Simulation summary

Formula & System & Theory & a_iso(¹⁴N) [MHz] & ¹⁴N dipolar HFCC A_dip (A∥ = A_iso + 2A_dip) [MHz] & ¹⁴N nuclear quadrupole coupling constant [MHz] & Atomic spin population (Voronoi partitioning) [electrons] \\
\hline
β-silicon nitride & N self-interstitial, charge +2, spin 1/2, about Cs symmetry, nucleus: N with 1 N at 1.17 Å and 1 Si at 1.74 Å, part of the defect and with the most spin & DD-PBE0 on HSE06 geometries & 30.5 & 33.7 & 4.37 & 0.595 \\